Calculated properties

Compound	Space group	Functional	Relative energy of the α-NaFeO2-type form by the RPA [meV per atom]	Absolute RPA energy difference from the α-NaFeO2-type form [meV per atom]
tetragonal ZnCuTe2	I-42d	the RPA on a second structure type (on r2SCAN's orbitals)	138	138
chalcopyrite ZnSnAs2	I-42d	the RPA on a second structure type (on r2SCAN's orbitals)	251	251